Calculated properties

[ωB97M-V/SMD//B3LYP-D4] second transition state (TS2) in the mechanism by which H₃PO₄ cleaves the Y–O bond of YF₂(H₂O)-OY(OH)₂(H₂O) (a cluster representing Y₂O₃) in water, 3 further explicit waters, etchant at 1 mol/L, a path on which the metal first binds the new group; at this point: Y-O forms: Y-O WBO (bond to leaving group) = 0.41, net atomic charge of the yttrium centre from intrinsic atomic orbitals = 1.44 e, charge of the departing O atom in the intrinsic atomic orbital basis = -0.84 e, Wiberg bond order of the Y–O bond being formed = 0.11
[HSE06 on r2SCAN geometries] amorphous InGaZnO_x (In/Ga/Zn molar ratio 1/3/6), Zn atom (bonded to 4 O at 1.90 to 2.01 Å), pristine structure from quench run 6 (remark: such values missed their lab check; a learned potential made the glass): ⁶⁷Zn quadrupole coupling C_Q (eQV_zz/h) = 19.8 MHz
[ωB97M-V/C-PCM//B3LYP-D4] H₃PO₄-induced splitting of the Si–N bond in a water-solvated silicon nitride cluster (Si(NH₂)(OH)₂-NH₂), 1 M etchant, 3 more waters treated explicitly, associative channel (remark: this method missed its lab check): ΔG(IM2) relative to isolated reactants (adduct, T = 25 °C) = -21.9 kJ/mol, free energy of adduct intermediate IM3 with respect to the isolated reactants at 25 °C = -59.7 kJ/mol
[r²SCAN] AlSb (space group F-43m), O on Sb's site at the Al core of the 90° Shockley partial, Burgers vector 1/6⟨112⟩, line along ⟨110⟩, glide plane (111), core structure: glide set, with the double-period reconstruction, one defect per 17.5 Å of line: shortest interatomic distance from O in the bulk crystal (charge state -1) = 1.87 Å, Löwdin atomic charge on O in the bulk (q = -1) = -0.82 e
[r²SCAN] nickel at the coincidence-lattice interface between the (111) face of Rh and the (0001) face of Ti, one impurity atom per 1.00 nm², near-coincidence match of 16:13 surface cells, in-plane rotation 13.9°, misfit accommodated by straining the titanium 1.6% and 1.6% (remark: this method missed its lab check; an idealized interface, with no sites tried inside the Ti; a lower structure may exist; the conductor would break within itself first): Rice-Wang change in work of separation per solute atom, solute on the Rh fracture surface (negative if embrittling) = -0.05 eV, areal change in interface separation energy caused by the solute, solute left on the Rh surface = -0.01 J/m2
[binary-encounter-Bethe (BEB) theory on G0W0 levels//ωB97X-D3(BJ)] gaseous CF3CH=CF2, name: 1,1,3,3,3-pentafluoropropene (remark: not checked against measurements): electron energy at the ionization cross section maximum = 112 eV
[r²SCAN] Mo₃Al (space group Pm3̄n), Ca substitutional on Al: q_Bader(Ca) = 1.03 e, atomic magnetic moment of calcium = 0 μ_B, relaxation volume = 8.8 Å3, shortest calcium-molybdenum distance = 2.84 Å
[HSE06] O vacancy near the SiO₂/polar-Al₀.₂₅Ga₀.₇₅N interfaces, Al₀.₂₅Ga₀.₇₅N(0001̄)/a-SiO₂, N face, interface 2, 4.7 Å into a-SiO₂, site coordinated by 2 Si (remark: one site in one model; its rebonding leaves an atom further out short of a bond): net spin polarization N↑ − N↓ in charge state +1 = 1 μ_B, minimum Si–Si distance across the vacancy (q = +1) = 4.06 Å, largest atomic Hirshfeld spin population, on Si, charge state +1 = 0.65 μ_B